DFT results

* methyl-functionalized amorphous SiO2 (model of SiOCH) with 2.8 Si-CH3/nm² and 1.4 OH/nm², reaction OH* + APTES → C9H22NO3Si* + H2O (APTES = (3-aminopropyl)triethoxysilane), lateral cell area: 1.45 nm²: r²SCAN+rVV10 (remark: this method missed its lab check on barriers; one patch of a glass that a learned potential made; the slab may have a lower form) reaction barrier from the adsorbed state 1.69 eV, transition-state energy relative to the separated reactants 0.26 eV
* hydroxylated monoclinic ZrO2(001), with 7.5 bridging OH per nm², reaction O-H* + HfCp(NMe2)3 → O-Hf(C5H5)(NMe2)2* + HNMe2 (first ligand exchange), periodic cell with a 1.07 nm² cross section: r²SCAN+rVV10 (remark: this method missed its lab check on barriers; crowded by its periodic images) reaction barrier with respect to the adsorbed initial state 0.22 eV, transition-state energy relative to the separated reactants -1.15 eV, E_a,rev (from adsorbed products) 0.48 eV
* β-Si3N4(0001), surface coverage 6.0 NH2 nm⁻² and 6.0 NH nm⁻², reaction N-H* + Mo(NtBu)2(NMe2)2 → N-Mo(NtBu)2(NMe2)* + HNMe2 (first ligand exchange), 1.50 nm² slab cell: r²SCAN+rVV10 (remark: this method missed its lab check on barriers) energy barrier measured from the adsorbed state 0.83 eV, transition-state energy relative to the separated reactants 0.03 eV, activation energy of the reverse reaction starting from the adsorbed products 0.59 eV
* H-covered Ge(001)-2×1, reaction Si (second layer) + Ge (top layer) → Si (top layer) + Ge (second layer) (direct exchange between the top two layers; the two bonded atoms swap places directly, with no adatom or vacancy to help), 2.56 nm² cell: RPBE//r²SCAN+rVV10 (remark: not checked against measurements) reaction barrier 2.56 eV, activation energy of the reverse reaction 2.68 eV
* H/Si(111) at a coverage of one H on every top-layer Si atom, etch step (*Si)3Si• + NF3(g) → (*Si)3SiF + NF2(g) (the dangling bond taking F from NF3), periodic slab with a lateral area of 1.15 nm²: HSE06-D3(BJ)//r²SCAN+rVV10 (remark: this method missed its lab check on barriers; semilocal DFT tends to lower or remove radicals' barriers) activation energy E_a with respect to the adsorbed reactant state 0.29 eV, transition-state energy relative to the separated reactants 0.17 eV, reverse barrier height measured from the adsorbed product state 3.46 eV, overall energy barrier (largest increase from any state to a subsequent one, including desorption) 0.29 eV
* clean GaAs(110) surface, reaction Si (adatom) + Ga (top layer) → Si (top layer) + Ga (adatom) (an adatom's exchange into the top layer), 1.35 nm² slab cell: rev-vdW-DF2//r²SCAN+rVV10 (remark: not checked against measurements) reaction barrier 0.55 eV, activation energy of the reverse reaction 1.47 eV
* clean C54-TiSi2(001) surface, reaction Ru(cymene)(chd) → Ru(chd)* + cymene* (Ru(cymene)(chd) = (1,3-cyclohexadiene)(p-cymene)ruthenium), lateral cell area: 1.57 nm²: optB88-vdW//r²SCAN+rVV10 (remark: r2SCAN+rVV10 missed its lab check on barriers; a higher saddle may lie on the way; a lower path may exist; its electronic state is in doubt; other bonds change too; the adsorbed molecule has a nearly broken bond; the saddle covers only part of the step; the saddle may be that of another motion; the slab has a lower form) reaction barrier from the adsorbed state 0.74 eV
* Si(001)-2×1 with H background coverage around the reaction site and one C surface atom at the nearest like site not bonded to that site, reaction SiH2Cl2(g) → SiH2Cl* + Cl* (dissociative adsorption) at the two atoms of one dimer (bare Si and bare Si), 2.36 nm² slab cell: HSE06-D3(BJ)//r²SCAN+rVV10 (remark: r2SCAN+rVV10 missed its lab check on barriers) energy barrier measured from the adsorbed state 0.13 eV, transition-state energy relative to the separated reactants -0.47 eV, activation energy of the reverse reaction 2.09 eV, energetic span of the reaction path (largest rise from any state to a later one) 0.13 eV
* H-free a-SiO_xC_y with 9 at.% C (cell composition Si42C10O64), reaction Si-C + HF → Si-F + H-C of one molecule with one Si-C bond, for the bond that gave the lowest TS in the search: rev-vdW-DF2 on r²SCAN+rVV10 geometries (remark: barely checked against measurements; the glass is a bond-switching model; probably about 0.2 eV too low, to judge by coupled cluster on molecules) barrier height from the molecule's lowest-energy configuration adjacent to the bond 1.31 eV
* Nb(110) whose terrace holds 3.3 F atoms per nm², etch step *NbOF2 + *F → NbOF3(g) (the Nb is an adatom, and takes F from the terrace), lateral cell area of 1.23 nm²: rev-vdW-DF2//r²SCAN+rVV10 (remark: not checked against measurements; its electronic state is in doubt) activation energy E_a 0.60 eV, E_a,rev (from the adsorbed products) 0.28 eV, overall barrier including desorption (largest rise from any state to a later one) 3.22 eV
* (2×1) Ge(100) with one chlorine atom chemisorbed on each atom of the surface dimers, etch step (*Ge)2(*GeCl)GeCl + NH3(g) → (*Ge)2(*GeCl)Ge(NH2) + HCl(g) (NH3 replacing Cl), periodic slab with a lateral area of 1.28 nm²: HSE06-D3(BJ)//r²SCAN+rVV10 with a ωB97M-V cluster correction (remark: r2SCAN+rVV10 missed its lab check on barriers; the saddle may be that of another motion) activation energy E_a with respect to the adsorbed reactant state 0.91 eV, transition-state energy relative to the separated reactants 0.55 eV, energy barrier for the reverse reaction, starting from an intermediate 0.04 eV, overall energy barrier (largest increase from any state to a subsequent one, including desorption) 0.96 eV
* hydroxylated α-Al2O3(0001), with 15.3 bridging OH per nm², reaction O-H* + CoCp2 → O-Co(C5H5)* + CpH (first ligand exchange), 1.37 nm² cell: HSE06-D3(BJ)//r²SCAN+rVV10 (remark: r2SCAN+rVV10 missed its lab check on barriers; a higher saddle may lie on the way; a lower path may exist; a spin crossing wasn't calculated; its electronic state is in doubt; the path was followed in a higher electronic state) energy barrier measured from the adsorbed state 2.31 eV, transition-state energy relative to the separated reactants 1.47 eV, activation energy of the reverse reaction starting from the adsorbed products 0.44 eV